Calculations on the (11-20) facet of NaLiTa₂S₄ (P-3m1) (8.3 Å film) with r2SCAN yield a conduction band minimum below the vacuum level of 3.5 eV.

Calculations on a nanosheet of PbAt₂ (R-3m) (1 layer) with HISS+SOC yield a conduction band minimum below the vacuum level of 4.4 eV.

Calculations on the (100) facet of SnGe₃ (P2/m) (6.8 Å film, hydrogen-capped) with r2SCAN (remark: doubtful: a label or description may not fit the structure that was computed) yield a conduction band minimum below the vacuum level of 4.2 eV.

With r²SCAN+rVV10, we obtain for a sheet of SnZnSSe (remark: doubtful) a conduction band minimum below the vacuum level of 3.8 eV.

With N12-SX, we obtain for the (010) surface of Ag2SnSe3 (Fdd2) (19.2 Å film) a conduction band minimum below the vacuum level of 4.7 eV.

With PBEsol, we obtain for the (100) facet of Sc₂Se₂Te (Immm) (7.8 Å film) a conduction band minimum below the vacuum level of 4.1 eV.

Calculations on the (010) facet of InBiS₂ (C2/m) (7.4 Å film) with r2SCAN yield a conduction band minimum below the vacuum level of 4.5 eV.

Calculations on a nanosheet of TaGaOCl₄ with HSE06 yield a conduction band minimum below the vacuum level of 4.7 eV.

With PBEsol, we obtain for the (010) facet of Ga₂AlAs₃ (Cc) (6.9 Å film) a conduction band minimum below the vacuum level of 3.9 eV.

With r²SCAN+D3(BJ), we obtain for a nanosheet of Ta₂W₃S₈Se₂ (Cm) (1 layer) a conduction band minimum below the vacuum level of 5.6 eV.

With PBEsol, we obtain for the (100) facet of Pb₂SeTe (Pmn2₁) (9.1 Å film) a conduction band minimum below the vacuum level of 3.9 eV.

Calculations on the (100) facet of MgZn₂Te₃ (I-4m2) (4.4 Å film) with WC yield a conduction band minimum below the vacuum level of 3.3 eV.

With r2SCAN, we obtain for the (010) facet of HgZnS₂ (Pmc2₁) (20.7 Å film) a conduction band minimum below the vacuum level of 4.7 eV.

Calculations on the (11-20) facet of FrKCl₂ (R-3m) (9.3 Å film) with PBEsol+SOC yield a conduction band minimum below the vacuum level of 1.5 eV.

With PBEsol, we obtain for the (101) facet of BaBe₂N₂ (I4/mcm) (9.3 Å film) a conduction band minimum below the vacuum level of 1.7 eV.

Calculations on a nanosheet of Hf₂SSe₃ (P2₁/m) (2 layers) with TASK yield a conduction band minimum below the vacuum level of 4.6 eV.